DFT results

Within DFT-r2SCAN, the (11-20) facet of trigonal TiMo3C2N2 (P-3m1, #164) (film thickness 5.7 Å) is found to have a surface energy σ of 3.00 J/m².
Within PET-MAD-S 1.6 (machine-learned potential), the (001) facet of m-HfO2 (film thickness 10.6 Å) is found to have a surface energy σ of 1.70 J/m².
Within DFT-r2SCAN, the (010) surface of IrTe2 (C2/m) (6.0 Å film) (remark: doubtful: it includes the strain energy of another functional's geometry) is found to have a surface energy σ of 1.02 J/m².
Within DFT-PBE, the (100) facet of argutite (GeO2) (film thickness 6.7 Å) is found to have a surface energy σ of 0.79 J/m².
Within DFT-PBEsol, the (010) surface of AlIn5As6 (Cm) (12.8 Å film) is found to have a surface energy σ of 0.55 J/m².
The (001) surface of TiGeSi (C2/c) (8.6 Å film) was studied in DFT-PBEsol, where its surface energy σ equals 1.94 J/m².
The (11-20) surface of BiSb (R3m) (4.5 Å film) was studied in DFT-PBE, where its surface energy σ equals 0.23 J/m².
Experiment gives K (bcc, Im-3m) a mean surface energy of 0.149 J/m². Within DFT-PBE, the (10-10) facet of dhcp K (film thickness 16.3 Å) is found to have a surface energy σ of 0.11 J/m².
The (001) facet of cubic KH (Fm-3m, #225) (film thickness 16.8 Å) was studied in revPBE (remark: doubtful: it includes the strain energy of another functional's geometry), where its surface energy σ equals 0.08 J/m².
The (110) facet of cubic CaH2 (Fm-3m, #225) (film thickness 22.8 Å) was studied in DFT-PBEsol, where its surface energy σ equals 0.64 J/m².
Within PET-OMat-S (machine-learned potential), the (11-20) facet of rhombohedral InAlPAs (R3m, #160) (film thickness 4.1 Å) is found to have a surface energy σ of 0.45 J/m².
The (110) surface of NiCuAl (I4mm) (10.3 Å film) was studied in MACE-MPA-0 (machine-learned potential), where its surface energy σ equals 1.41 J/m².